With VASP (PBE), we obtain for the Cu/Rh(100) system at a growth temperature of 440 K and a deposition flux of 0.2 monolayers/s a terrace diffusion barrier Ed of 0.561 eV, a log10 of the island density in cm⁻² of 11.99, an uncovered seed fraction at 1 ML of 8.55 % and a fraction of atoms incorporated into the seed layer by exchange of 0.0 %.

With PBE, we obtain for a homoepitaxial Rh(100) film grown at 750 K and 10 ML/s a terrace diffusion barrier Ed of 0.912 eV and a step-down diffusion barrier of 1.21 eV.

With PBE, we obtain for the Pd/Rh(100) system at a growth temperature of 410 K and a deposition flux of 0.05 monolayers/s a terrace diffusion barrier Ed of 0.725 eV and a step-down diffusion barrier of 0.814 eV.

Calculations on a homoepitaxial Ag(100) film grown at 255 K and 0.5 ML/s with PBE yield a terrace diffusion barrier Ed of 0.434 eV and a step-down diffusion barrier of 0.500 eV.

Calculations on Cu deposited at 450 K and 0.5 ML/s on Pd(100) under −2% strain with VASP (PBE) yield a terrace diffusion barrier Ed of 0.631 eV, a step-down diffusion barrier of 0.490 eV, a log10 of the island density in cm⁻² of 12.27, an uncovered seed fraction at 1 ML of 0.698 % and a fraction of atoms incorporated into the seed layer by exchange of 0.1 %.

Calculations on Pd deposited on +2%-strained Pd(100) at 400 K and 0.5 ML/s with VASP (PBE) yield a terrace diffusion barrier Ed of 0.761 eV, a step-down diffusion barrier of 0.899 eV, a log10 of the island density in cm⁻² of 13.03, an uncovered seed fraction at 1 ML of 29.1 % and a fraction of atoms incorporated into the seed layer by exchange of 0.0 %.

With VASP (PBE), we obtain for the Ag/Pd(100) system at a growth temperature of 260 K and a deposition flux of 0.05 monolayers/s a terrace diffusion barrier Ed of 0.474 eV, a step-down diffusion barrier of 0.469 eV, a log10 of the island density in cm⁻² of 12.77, an uncovered seed fraction at 1 ML of 20.4 % and a fraction of atoms incorporated into the seed layer by exchange of 0.0 %.

Calculations on the Au/Pd(100) system at a growth temperature of 342 K and a deposition flux of 0.05 monolayers/s with VASP (PBE) yield a terrace diffusion barrier Ed of 0.601 eV, a step-down diffusion barrier of 0.497 eV, a log10 of the island density in cm⁻² of 12.53, an uncovered seed fraction at 1 ML of 2.55 % and a fraction of atoms incorporated into the seed layer by exchange of 0.0 %.